Q: What does PBEsol on r²SCAN geometries give for Ru on Ir's site in Ir in Fm-3m (remark: not checked against measurements)?
A: The heat of solution of Ru from bulk ruthenium is -0.20 eV.

Q: What does r²SCAN+rVV10 give for Gd-doped m-HfO₂ (P21/c), 12.5 cat% Gd, with 3.12% compensating O vacancies (zero pressure, one Hf₂₈Gd₄O₆₂ SQS) (remark: not checked against measurements)?
A: The ε∞ (mean) is 4.48.

Q: What does r²SCAN on HSE06 geometries give for an In–Sn defect pair (In(Si)–Sn(Si)) in diamond cubic silicon (charge 0, spin 1/2, about C3v symmetry, nucleus: Si with 4 Si at 2.35 to 2.36 Å, 5.86 Å from the atom with the most spin, mean of 3 alike) (remark: the isotropic part lacks core polarization)?
A: The isotropic part of the ²⁹Si hyperfine tensor is -7.91 MHz and the axial spin-dipolar term b of the ²⁹Si A-tensor (A∥ = a_iso + 2b) is -2.08 MHz.

Task: estimate the RPBE result for RuAl (CsCl prototype) with Al replaced by W at the Σ5 [001](310) STGB (GB solute coverage = 1.18 atoms nm⁻²) (remark: not checked against measurements; the solute's site lies off the boundary plane).
Answer: E_seg (best site, relative to the matching site in bulk RuAl, negative if bound) 0.40 eV

Task: estimate the scalar-relativistic r²SCAN result for an isolated neutral Ti–Sr atom pair (lowest electronic state found, interaction energy divided by the bare nuclear Coulomb repulsion) (remark: not checked against measurements; r2SCAN's free Ti atom has a configuration that isn't the lowest in CCSD(T)).
Answer: screening function φ(2.6 Å) -6.64e-05

Q: What does DD-PBE0 on r²SCAN+rVV10 geometries give for rutile TiO2 with 1 Be for Ti and 2 Ta for Ti in 8 formula units (lowest arrangement found, stress-free, space group Cm) (remark: not checked against measurements; the rutile cell is partly reconstructed)?
A: The calculated Eg is 3.87 eV.

Task: estimate the HSE06 on r²SCAN+rVV10 geometries result for tetragonal (P42/nmc) HfO2 with Zr on 25% of the cation sites, with the dopants filling adjacent cation planes in turn, normal to the polar phase's b axis (stress-free, Hf24Zr8O64 cell) (remark: not checked against measurements).
Answer: offset of the highest occupied level from that of the polar Pca2_1 phase, aligned at the anions -0.19 eV and conduction band edge relative to that of the polar Pca21 phase, with levels aligned at the anions 0.12 eV

Task: estimate the DFT (LDA) result for an SnS-type monolayer of GeSe (at -1% biaxial strain, in a form with the polar displacement turned along the zigzag axis, on the polar form's lattice) (remark: not checked against measurements).
Answer: relative energy (polar phase set to zero) 14.21 meV per 4-atom cell

Q: What does DFT (PBEsol) give for the band of the less bonded N-H stretch of hydrogen-bonded NH2 bonded to Al (3 modes per cell) on AlN(0001), with NH2 on three in four of the top Al atoms and NH3 on the rest (1.0 nm² cell) (remark: not checked against measurements; the slab has an unscreened polarization field; rough, from few k-points)?
A: The IIR per cell (in-plane, x + y) is 190 km/mol.

Task: estimate the LAK on r²SCAN geometries result for an In atom (bonded to 6 O at 2.12 to 2.30 Å) in InGaZnO₄ (amorphous) (non-defective cell, melt-quench realization 2) (remark: such values missed their lab check, which had only other elements; a learned potential made the glass).
Answer: indium-115 quadrupolar coupling C_Q 113 MHz

Task: estimate the PBEsol ΔSCF on r²SCAN geometries result for a Zr atom (bonded to 7 O at 2.07 to 2.32 Å; 3.7 Å into the amorphous ZrO2 from the electrode's outer plane) in a stack of amorphous ZrO2 between TiN(001) electrodes with 5.2 more O per nm² (remark: atoms' shifts narrowly missed their lab check; one small model of the interface; the shift's zero is unsure by a few tenths of an eV).
Answer: ΔEB(Zr 3d) relative to the a-ZrO₂ average taken 3–5.5 Å from the metal electrode -0.04 eV, initial-state Zr 3d core-level BE shift (zero at the mean line 3–5.5 Å from the metal in amorphous ZrO₂) 0.03 eV and final-state contribution to the Zr 3d core-level shift relative to the mean line in amorphous ZrO₂ 3 to 5.5 Å from the metal -0.07 eV

Q: What does PBE0-D3(BJ)/SMD//B3LYP-D4 give for the aqueous cleavage of the Ge-H bond of GeH(GeH3)2-H (a cluster model of germanium) by water (no further explicit waters, etchant at 1 mol/L, direct path with no adduct) (remark: this method missed its lab check)?
A: The G_rel of the reactant complex (RC) at 25 °C, with the infinitely separated reactants set to zero is 10.5 kJ/mol, the relative Gibbs free energy of the TS for Ge–O formation, Ge–H cleavage and H transfer at 25 °C (separated reactants = 0) is 206.0 kJ/mol and the relative free energy of the product complex (PC) at 25 °C, with the sum of the isolated reactants set to zero is 22.9 kJ/mol.

Q: What does PBEsol ΔSCF on r²SCAN+rVV10 geometries give for a surface Ta atom (bonded to 5 N, and to C of the adsorbate; 0.7 Å below the adsorbate-free surface's top heavy atom) beside reacted SiMe3(NHSiMe3) (split into C3H10NSi (on Ta) and C3H9Si (on Ta)) on distorted form of the adsorbate-free c-TaN(100) surface (areal coverage of 0.65 per square nanometer) (remark: its lab check passed, but had no case like this; the thin slab distorts; the surface is metastable, as it has a lower form; the slab is probably too thin, so it may be 0.4 eV off; other products may be lower)?
A: The Ta 4f7/2 core-level shift with respect to the substrate line is -0.12 eV.

Q: What does ωB97M-V//ωB97X-D3(BJ) give for the gas-phase EI fragmentation SiHF₂I + e⁻ → [SiHFI]⁺ + F + 2e⁻ (remark: not checked against measurements)?
A: The thermochemical threshold Eth(0 K) is 14.34 eV.

Q: What does r²SCAN+rVV10 give for an I atom (bonded to 2 Zr of the surface) of reacted SiH2I2 (split into H2ISi (on O and Zr) and I (on Zr)) on bare monoclinic-phase ZrO₂ (1̄11) substrate (areal coverage of 0.75 per square nanometer) (remark: other products may be lower)?
A: The shortest I–Zr bond length to the surface is 3.02 Å, the maximum bond length r_max(I–Zr_surf) is 3.31 Å and the height above the topmost non-hydrogen atom of the adsorbate-free surface is 1.4 Å.

Q: What does ωB97M-V//r²SCAN+rVV10 give for tricarbonyl(trimethylenemethane)ruthenium adsorbed on a full inhibitor layer of butylphosphonic acid (bound by BuPO3H2 + OH* → PC4H10O3* + H2O; 5.4 per nm²), less one molecule per cell, on amorphous Al2O3 with 7.2 OH per nm² (1.11 nm² cell) (remark: not checked against measurements; one patch of a glass that a learned potential made; the reference layer relaxed to a lower form; the slab has a lower form)?
A: The molecular adsorption energy, E(surface + molecule) − E(surface) − E(molecule) is -0.65 eV.